Calculated properties

gas-phase reaction SiMe3(NEt2) + H2O → SiMe3(OH) + HNEt2 / r²SCAN-D4//PBE0-D3(BJ) (remark: not checked against measurements) / heat of reaction at 298 K (ΔH, negative if exothermic) -54.1 kJ/mol
gas-phase reaction InMe3(NCMe) → InMe3 + MeCN, NCMe: acetonitrile / a collision-limit estimate on CCSD(T)//PBE0-D3(BJ) (remark: not checked against measurements) / log10 of the upper-bound first-order rate constant (s⁻¹) in the high-pressure limit at 200 °C 12.0 / log10 of the upper-bound first-order rate constant (s⁻¹) in the high-pressure limit at 300 °C 12.9
pentamolybdenum trisilicide (Mo5Si3) [I4/mcm], (110)-oriented surface, outer planes as cut: Mo2/Mo2Si2/Mo2/Si at depths of 0.0/1.4/2.7/3.6 Å, axes: 9.7 × 9.7 × 4.9 Å / rev-vdW-DF2 (remark: not checked against measurements) / electron work function 4.07 eV
unsupported 6-cation-layer Hf0.5Zr0.5O2 (010) slab cleaved from the monoclinic P21/c phase, alternately stacked Hf and Zr planes, 2 F replacing one O at a coverage of 2 substitution(s) per 27 Å² cell on each face / r²SCAN+rVV10 (remark: not checked against measurements) / surface stress component parallel to the 5.11 Å lattice vector (positive = tensile) 0.10 N/m / transverse surface stress (90° to the 5.11 Å cell axis, tensile > 0) -0.85 N/m / absolute in-plane shear surface stress parallel to the 5.11 Å cell edge 0.34 N/m
SnMe4 adsorbed on bare Cu(111), coverage 1.14 per nm², intact / r²SCAN+rVV10 / adsorbate net charge from Bader analysis -0.05 e / Δφ upon adsorption -0.50 eV
amorphous Al2O3 film on amorphous InGaZnO4, added Cl atom (bonded to 3 Al at 2.26 to 2.44 Å; 5.2 Å into the amorphous Al2O3 from the interface) at an O vacancy with added Cl (charge +1; 5.2 Å into the amorphous Al2O3 from the interface) in a stack / HSE06 ΔSCF (remark: atoms' shifts narrowly missed their lab check; one small model of the interface) / Cl 2p3/2 binding energy relative to the valence band maximum of amorphous InGaZnO4, calibrated to one measured peak 197.72 eV
amorphous In-Ga-Zn oxide (In:Ga:Zn = 4:2:3), O atom (bonded to 2 In and 2 Zn; 3.40 Å from the defect) at interstitial H (charge +1; as a hydroxyl; nearest metals Zn at 2.3 Å, Zn at 2.6 Å, Zn at 2.7 Å, In at 2.8 Å and In at 2.8 Å) / r2SCAN (remark: not checked against measurements; a learned potential made the glass; without the cell's charged background, about 0.2 eV higher per unit of positive charge; with the core hole its sign may differ) / initial-state O 1s core-level binding energy shift relative to the O average in the defect-free film -0.34 eV / initial-state O 1s core-level binding energy shift relative to the same atom in the defect-free structure 0.02 eV
otherwise hydrogen-terminated Si(001) 2x1 surface, reaction SnH4(g) → SnH3* + H* (dissociative adsorption; SnH3 goes to the Ge atom and H to the Si atom) at the two atoms of one dimer (bare Si and bare Ge), surface supercell of 2.36 nm² / transition-state theory on rev-vdW-DF2//r²SCAN+rVV10 (remark: r2SCAN+rVV10 missed its lab check on barriers) / log10(rate/s⁻¹) per free site from the gas at 1 Torr, 600 °C 4.5 / log10(rate/s⁻¹) per free site from the gas at 1 Torr, 800 °C 4.2 / log10(rate/s⁻¹) per free site from the gas at 1 Torr, 1000 °C 4.0 / log10[k(400 °C)/s⁻¹], starting from the adsorbed state 11.6 / log10[k(600 °C)/s⁻¹], starting from the adsorbed state 11.8 / log10[k(800 °C)/s⁻¹], starting from the adsorbed state 11.9
Si(111), with one H on each top Si atom, etch step (*Si)SiI3 → *SiI + SiI2(g) (SiI2 leaving), 1.15 nm² cell / HSE06-D3(BJ)//r²SCAN+rVV10 with a ωB97M-V cluster correction (remark: r2SCAN+rVV10 missed its lab check on desorption) / ΔE_rxn (to separated products) 1.59 eV
InGaZnO4 (amorphous, quench rate = 270 K/ps), O atom (bonded to 2 In and 1 Ga; 2.83 Å from the defect) at interstitial H (charge -1; as H on metal; nearest metals Zn at 1.7 Å, In at 1.8 Å, Zn at 2.9 Å, Ga at 3.2 Å and In at 3.4 Å) / LAK on r²SCAN geometries (remark: such values missed their lab check; a learned potential made the glass; usually not the lowest form at this charge; includes a lasting rearrangement of the glass) / ¹⁷O NMR quadrupolar coupling parameter C_Q 4.26 MHz
AsH3 on bare low-quartz SiO2(0001) with siloxane bridges, molecular adsorption, coverage 0.70 nm⁻² / r²SCAN+rVV10 / substrate deformation energy E_def,sub 0.00 eV / molecular deformation energy on adsorption 0.00 eV / interaction energy between the deformed adsorbate and the deformed surface -0.17 eV / ΔE_c,nl on adsorption (nonlocal dispersion term) -0.12 eV / ZPE change on adsorption 0.03 eV / largest harmonic wavenumber of the adsorbed species 2203 cm-1
unimolecular decomposition of S2Cl2(g) to SSCl(g) and Cl(g), parent molecule: disulfur dichloride / r²SCAN-D4//ωB97X-D3(BJ) (remark: not checked against measurements) / ΔE_diss(0 K) 2.13 eV
Ru(0001), with a full layer of H in fcc hollows, reacted SiMe3(NEt2) (turned into C7H20NSi (with H from the slab, with no bond to the surface)), coverage 0.99 per nm² / r²SCAN on r²SCAN+rVV10 geometries (remark: other products may be lower) / adsorbate-modified work function 2.45 eV
monoclinic zirconia [P21/c], defect pair of a vacant zirconium site and a vacant oxygen site (Va_Zr–Va_O), charge -3, spin 1/2, on the O site with 3 Zr at a mean 2.09 Å, about C1 symmetry, nucleus: Zr with 7 O at 2.06 to 2.28 Å, 3.39 Å from the atom with the most spin / r²SCAN on HSE06 geometries (remark: hardly checked against measurements for such a metal; the orbital term is left out, and may be large; the isotropic part lacks core polarization; in a test radical the isotropic part was over 25% off the all-electron value) / anisotropic component (A∥ − A_iso)/2 of the ⁹¹Zr hyperfine tensor 0.57 MHz
amorphous In2O3, In atom (with a share of the trapped electrons; neighbours O at 2.16, 2.19, 2.24, 2.28 and 2.36 Å; nearest metal In at 3.07 Å; 1.8 Å from the defect) at an O vacancy (charge 0; the missing O was bonded to 4 In; nearest metals In at 1.6 Å, In at 1.8 Å, In at 2.4 Å, In at 2.5 Å and In at 3.7 Å) / r2SCAN (remark: a learned potential made the glass) / Δn_s in the atomic sphere relative to the same atom without the defect 0.07
amorphous In-Ga-Zn oxide (In:Ga:Zn = 1:1:2), O atom (bonded to 2 In and 2 Zn at 2.12 to 2.17 Å), defect-free, quenched sample 2 / r2SCAN (remark: such values missed their lab check; a learned potential made the glass) / ¹⁷O NMR quadrupolar coupling parameter C_Q 3.80 MHz / asymmetry parameter η of the electric field gradient tensor 0.41
an adlayer of HCOO on Rh(211), 1.07 nm² cell / rev-vdW-DF2 / electron work function at a surface coverage of 4.7 nm⁻² 4.53 eV / Bader net charge per adsorbed species (mean) at 4.7/nm² -0.51 e / electron work function at a surface coverage of 5.6 nm⁻² 4.42 eV / Bader net charge per adsorbed species (mean) at 5.6/nm² -0.51 e / electron work function at a surface coverage of 6.6 nm⁻² 4.21 eV / Bader net charge per adsorbed species (mean) at 6.6/nm² -0.51 e
triply charged cation [V(H2O)6]³⁺ in water, spin-1 octahedral complex / B3LYP-D4/C-PCM with no outer waters / highest harmonic vibrational frequency 3797 cm-1
the gas-phase reaction BF3(py) → BF3 + pyridine, py: pyridine / ωB97M-V//PBE0-D3(BJ) (remark: this method missed its lab check) / bond-breaking enthalpy at 298 K 100.4 kJ/mol / Δ_rG (298 K, 1 bar) 56 kJ/mol / Δ_rG (500 K, 1 bar) 25 kJ/mol / Δ_rG (700 K, 1 bar) -5 kJ/mol
β-Si3N4(0001) with 6.0 × 10¹⁴ cm⁻² OH and 6.0 × 10¹⁴ cm⁻² NH, reaction Ru(tmm)(CO)3 → Ru(tmm)(CO)2* + CO (Ru(tmm)(CO)3 = tricarbonyl(trimethylenemethane)ruthenium) at a full inhibitor layer of bis(dimethylamino)dimethylsilane (bound by SiMe2(NMe2)2 + H* → SiC4H12N* + C2H7N; 2.0 per nm²), at a gas pressure of 10 Pa, in a 1.50 nm² simulation cell / transition-state theory on optB88-vdW//r²SCAN+rVV10 (remark: not checked against measurements; from a constrained structure, not a true saddle; the final products' energy is unknown; the slab has a lower form; with estimated vibrations) / log10 of the net rate per site in s⁻¹ at 150 °C, ignoring competing reactions -38.1 / log10 of the net rate per site in s⁻¹ at 250 °C, ignoring competing reactions -30.8 / log10 of the net rate per site in s⁻¹ at 350 °C, ignoring competing reactions -25.9
BN [F-43m], Sb on B's site, with the pure elements as reservoirs / r²SCAN with HSE06 band edges (remark: not converged with the cell's size; an unsure finite-size correction; not checked against measurements) / defect formation enthalpy with the Fermi energy at midgap 13.82 eV / q minimizing the formation energy E_f(q) at E_F = E_g/2 above the VBM 2 e
atomic Cl adsorbed on Al/Ni-terminated NiAl(110) precovered with 6.4 CH per nm², A = 0.94 nm² / rev-vdW-DF2 (remark: the surface itself rearranges; the layer has a lower arrangement that the search missed) / smallest bond length between Cl of the adsorbate and Al of the surface 2.17 Å
Al3 Ru2 [I4/mmm], anti-site disordering, S_LRO = 0.50, versus 1 for the ordered crystal and 0 for random site occupancy / PBEsol (remark: a cell changed shape, which a film might not allow) / RMS atomic displacement from lattice sites 0.33 Å / largest principal strain against the perfect crystal at equal volume (in any cell, uncertain by up to 2 points) 5.4 %
bare W(110), reaction BuCN → C5H8N* + H* (by C-H scission; BuCN = pentanenitrile), 1.13 nm² cell, gas at 10 Pa / transition-state theory on optB88-vdW//r²SCAN+rVV10 (remark: r2SCAN+rVV10 missed its lab check on sticking probabilities) / Arrhenius E_a of the reaction from the adsorbed state at 250 °C 0.72 eV / log10 of the rate constant from the adsorbed state in s⁻¹ at 250 °C 5.5 / log10(k_rev/s⁻¹) at 250 °C 4.2 / log10 of the fraction of impinging molecules that react at 250 °C 0.0
Hf-substituted wurtzite AlN (cation-site fraction 6.25%) with compensating cation vacancies (cation-site fraction 2.08%), (0001) film, ε_xx = ε_yy = +2%, single SQS cell (Al44Hf3N48) / PBEsol (remark: the same calculation in HSE06 missed its lab check) / theoretical bandgap (counting any defect levels) 2.47 eV
Au7 Rb4 Sn2 [R-3m], cell and coordinates from the r²SCAN meta-GGA / HSE06 + Boltzmann transport with a constant mean free path (remark: the same calculation in r2SCAN missed its lab check) / ordinary Hall coefficient R_0 at 295 K in a weak field parallel to a (negative for electron-like carriers) -6.51 ×10⁻¹⁰ m³/C / ordinary Hall coefficient R_0 in the low-field limit (T = 295 K, H ∥ c, negative for electrons) -35.4 ×10⁻¹⁰ m³/C / direction-averaged ordinary low-field Hall coefficient R_H at 295 K (negative for electrons) -16.1 ×10⁻¹⁰ m³/C
adsorbed layer of NO on Al-terminated RuAl(100), A = 1.07 nm² / RPBE//rev-vdW-DF2 (remark: not checked against measurements) / average adsorption energy per adsorbate at a coverage of 0.9 nm⁻² (negative if bound) -2.51 eV / average adsorption energy per adsorbate at a coverage of 1.9 nm⁻² (negative if bound) -2.53 eV
Ta [Im-3m], Ag on Ta's site at the coherent twin boundary on (112), after sliding sideways from the ideal structure / r2SCAN (remark: not checked against measurements) / segregation energy at the site closest to the fault plane (negative = bound) 0.000 eV
RhCl(CO) dissociation into RhCl and CO on the Si-terminated (011) surface of MnP-type RhSi (lattice axes b < a < c) / RPBE//rev-vdW-DF2 (remark: the barrier may be far too high, as the path may not begin at the reactant's lowest pose) / E_a from the adsorbed reactant 0.83 eV
clean In0.5Ga0.5P (110), reaction Ga(CH3)3(g) → Ga(CH3)2* + CH3* (dissociative adsorption; Ga(CH3)2 goes to the P atom and CH3 to the Ga atom) at two bonded surface atoms (bare Ga and bare P), surface supercell of 1.36 nm² / HSE06-D3(BJ)//r²SCAN+rVV10 (remark: not checked against measurements; one random arrangement of the alloy) / reaction energy with the separated reactants as the zero of energy, to the product -1.65 eV
CF4 adsorbed on hydroxylated m-HfO2(-111), 2.3 terminal + 2.3 bridging OH nm⁻², molecular adsorption, coverage 0.76 nm⁻² / HSE06-D3//r²SCAN+rVV10 (remark: not checked against measurements) / E_slab+ads − E_slab − E_ads,free -0.27 eV
gallium arsenide (GaAs), lanthanum on the gallium site (La_Ga), charge-neutral defect, La displaced from the lattice site after relaxation / r²SCAN + T-matrix and Boltzmann transport (remark: this method missed its lab check; rough, as an atom is too loosely held to be harmonic) / lattice contribution to the thermal conductivity at 300 K with 1 × 10¹⁷ defects per cm³ 42.3 W/mK / lattice component of the thermal conductivity at 300 K with 1 × 10¹⁸ defects per cm³ 40.6 W/mK / lattice thermal conductivity at 300 K for a defect concentration of 1 × 10¹⁹ cm⁻³ 32.9 W/mK / lattice thermal conductivity κ_L (300 K, 1e20 defects/cm³) 16.5 W/mK / k_L (300 K, defect conc. 1e21 cm⁻³) 5.57 W/mK